DFT results

| Crystal | Symmetry | Functional | Result |
|---|---|---|---|
| YCuSTe | R$\bar{3}$m | r2SCAN+D3(BJ) | total (electronic + ionic) dielectric constant 17 |
| Mg2SnGeN4 | I-4 | PBEsol | lowest optical phonon frequency at Γ (imaginary shown as negative) 196.3 cm⁻¹; direction-averaged optical dielectric constant 5.715; polarization-averaged long-wavelength refractive index 2.391; birefringence (n$_e$ − n$_o$) 0.096 |